Calculated properties

| Formula | Symmetry | Case | Method | Remark | Ideal work of separation to form two relaxed surfaces [J/m2] |
|---|---|---|---|---|---|
| Al | Fm-3m | decohesion at a (111) layer of antimony atoms substituting for aluminum, Sb coverage 3.63 atoms nm⁻² or 1 per 4 primitive 1×1 cells, no net cell charge, cleavage through a 2.30 Å interlayer gap | PBEsol on rescaled r2SCAN geometries | not checked against measurements | 1.317 |